Calculated properties

- substitutional Mo on the Ru site at the Σ3 (111)[1-10] symmetric tilt grain boundary of CsCl-type RuAl, energetically preferred site, 0.62 nm² of boundary area per solute atom: DFT-r2SCAN shortest Mo-Ru distance from the solute 2.35 Å, shortest Mo-Al distance from the solute 2.60 Å, Bader charge of the Mo solute 0.07 e, Hirshfeld magnetic moment of the Mo solute 0.00 μB, Voronoi volume of the Mo solute 14.0 Å³